[r²SCAN+rVV10] C8H14Cl4O5Sn2 (space group P-1): electrons per atom (filled shells, Sn 5s) = 1.0, band centre from the valence band top (filled shells, Sn 5s) = -5.62 eV, electrons per atom (filled shells, Sn 5p) = 1.3, band centre from the valence band top (filled shells, Sn 5p) = -3.74 eV, electrons per atom (filled shells, H 1s) = 0.8, band centre from the valence band top (filled shells, H 1s) = -5.81 eV
[r²SCAN] YMg3Ni2 (space group C2/m): electrons per atom (filled shells, Y 4d) = 2.5, band centre from the Fermi level (filled shells, Y 4d) = -1.91 eV, electrons per atom (filled shells, Ni 3d) = 9.0, band centre from the Fermi level (filled shells, Ni 3d) = -1.86 eV
[r²SCAN+rVV10] HgCdTe2 (space group R3m): electrons per atom (filled shells, Te 5p) = 5.0, band centre from the valence band top (filled shells, Te 5p) = -2.24 eV
[r²SCAN] Sr2NiAuSn4 (space group Amm2): electrons per atom (filled shells, Ni 3d) = 9.0, band centre from the Fermi level (filled shells, Ni 3d) = -1.78 eV, electrons per atom (filled shells, Au 5d) = 9.7, band centre from the Fermi level (filled shells, Au 5d) = -5.10 eV, electrons per atom (filled shells, Sn 5s) = 1.5, band centre from the Fermi level (filled shells, Sn 5s) = -7.51 eV
[r²SCAN] orthorhombic MnFeP (space group Pnma): electrons per atom (filled shells, Mn 3d) = 5.7, band centre from the Fermi level (filled shells, Mn 3d) = -2.73 eV, electrons per atom (filled shells, Fe 3d) = 7.1, band centre from the Fermi level (filled shells, Fe 3d) = -1.99 eV, electrons per atom (filled shells, P 3p) = 3.8, band centre from the Fermi level (filled shells, P 3p) = -5.45 eV
[r²SCAN] Ba2UO2N2 (space group I4/mmm): electrons per atom (filled shells, Ba 5p) = 5.9, band centre from the valence band top (filled shells, Ba 5p) = -12.55 eV, electrons per atom (filled shells, U 6d) = 1.9, band centre from the valence band top (filled shells, U 6d) = -3.57 eV, electrons per atom (filled shells, U 5f) = 2.7, band centre from the valence band top (filled shells, U 5f) = -2.20 eV
[r²SCAN] CaCu2Au10 (space group Fmmm): electrons per atom (filled shells, Cu 3d) = 9.8, band centre from the Fermi level (filled shells, Cu 3d) = -2.57 eV, electrons per atom (filled shells, Au 5d) = 9.8, band centre from the Fermi level (filled shells, Au 5d) = -4.35 eV
[r²SCAN+rVV10] At4Cl (space group P1): electrons per atom (filled shells, At 6p) = 4.9, band centre from the valence band top (filled shells, At 6p) = -2.02 eV, electrons per atom (filled shells, Cl 3p) = 5.4, band centre from the valence band top (filled shells, Cl 3p) = -2.32 eV
[r²SCAN] La3CoSn (space group P-1): electrons per atom (filled shells, La 5d) = 2.3, band centre from the Fermi level (filled shells, La 5d) = -1.60 eV, electrons per atom (filled shells, La 4f) = 0.2, band centre from the Fermi level (filled shells, La 4f) = -1.33 eV, electrons per atom (filled shells, Co 3d) = 7.9, band centre from the Fermi level (filled shells, Co 3d) = -1.77 eV
[r²SCAN+rVV10] bismuth antimonide (BiSb) (space group P2/m): electrons per atom (filled shells, Bi 6s) = 1.9, band centre from the Fermi level (filled shells, Bi 6s) = -11.08 eV, electrons per atom (filled shells, Bi 6p) = 3.0, band centre from the Fermi level (filled shells, Bi 6p) = -3.03 eV, electrons per atom (filled shells, Sb 5s) = 1.8, band centre from the Fermi level (filled shells, Sb 5s) = -9.19 eV
[r²SCAN+rVV10] VSBr (space group P21/m): electrons per atom (filled shells, V 3d) = 3.7, band centre from the valence band top (filled shells, V 3d) = -2.21 eV, electrons per atom (filled shells, S 3p) = 4.6, band centre from the valence band top (filled shells, S 3p) = -3.33 eV, electrons per atom (filled shells, Br 4p) = 5.4, band centre from the valence band top (filled shells, Br 4p) = -3.96 eV
[r²SCAN] BaSrTcO4 (space group I4mm): electrons per atom (filled shells, Ba 5p) = 5.9, band centre from the valence band top (filled shells, Ba 5p) = -11.87 eV, electrons per atom (filled shells, Tc 4d) = 4.8, band centre from the valence band top (filled shells, Tc 4d) = -3.62 eV, electrons per atom (filled shells, O 2p) = 5.1, band centre from the valence band top (filled shells, O 2p) = -3.53 eV
[r²SCAN] Li10B14O25Br2 (space group F23): electrons per atom (filled shells, B 2p) = 1.1, band centre from the valence band top (filled shells, B 2p) = -5.05 eV, electrons per atom (filled shells, O 2p) = 5.0, band centre from the valence band top (filled shells, O 2p) = -2.85 eV, electrons per atom (filled shells, Br 4p) = 5.7, band centre from the valence band top (filled shells, Br 4p) = -0.83 eV
[r²SCAN] TiCoRuZn (space group F-43m): electrons per atom (filled shells, Ti 3d) = 2.9, band centre from the Fermi level (filled shells, Ti 3d) = -2.02 eV, electrons per atom (filled shells, Co 3d) = 7.9, band centre from the Fermi level (filled shells, Co 3d) = -1.66 eV, electrons per atom (filled shells, Ru 4d) = 7.7, band centre from the Fermi level (filled shells, Ru 4d) = -2.08 eV
[r²SCAN+U] In2GaCrO6 (space group R3): electrons per atom (filled shells, Ga 4p) = 0.7, band centre from the valence band top (filled shells, Ga 4p) = -4.42 eV, electrons per atom (filled shells, Cr 3d) = 4.1, band centre from the valence band top (filled shells, Cr 3d) = -2.01 eV, electrons per atom (filled shells, O 2p) = 4.9, band centre from the valence band top (filled shells, O 2p) = -3.04 eV
[r²SCAN] Ta2CoB2 (space group P4/mbm): electrons per atom (filled shells, Ta 5d) = 4.0, band centre from the Fermi level (filled shells, Ta 5d) = -3.78 eV, electrons per atom (filled shells, Co 3d) = 7.6, band centre from the Fermi level (filled shells, Co 3d) = -3.31 eV, electrons per atom (filled shells, B 2p) = 2.7, band centre from the Fermi level (filled shells, B 2p) = -4.56 eV